{"compound": "GaAl₄N₂P₃", "space_group": "I4̄m2", "system": "(1 0 0) face, film thickness 7.2 Å", "method": "mBEEF", "calculated bandgap energy [eV]": 0.96}
{"compound": "LiInSi₂O₆ clinopyroxene", "system": "(0 0 1) face, film thickness 5.1 Å", "method": "r²SCAN", "calculated bandgap energy [eV]": 1.83}
{"compound": "ordered Ba₀.₅Ca₁.₅LaNbO₆", "space_group": "Pm", "method": "HSE06", "calculated bandgap energy [eV]": 4.71}
{"compound": "Cs2LiFeCl6", "system": "(110) film, about 14 Å thick, with I for the outermost Cl", "method": "HISS", "calculated bandgap energy [eV]": 0.00}
{"compound": "TiCo₃", "space_group": "I4/mmm", "system": "(1 0 0) face, film thickness 7.1 Å", "method": "r²SCAN", "remark": "doubtful", "calculated bandgap energy [eV]": 0.00}
{"compound": "Pd₃PtSi₈", "space_group": "C2/m", "method": "r²SCAN", "calculated bandgap energy [eV]": 0.00}
{"compound": "ZrPd2Sb", "space_group": "P63/mmc", "system": "(10-10) surface, 7.7 Å film", "method": "BEEF-vdW", "calculated bandgap energy [eV]": 0.00}
{"compound": "Au₅Ag₄Zn", "space_group": "P4/mmm", "system": "(1 0 1) face, film thickness 11.4 Å", "method": "HSE06", "calculated bandgap energy [eV]": 0.00}